HSE06 gives a vacancy on the Se sublattice of cubic zinc selenide (defect charge of +2) (remark: a lower structure may have been missed; this charge state may not be the stable one) a radial distance r from the vacancy site to each of the 4 nearest Zn atoms of 3.07 Å.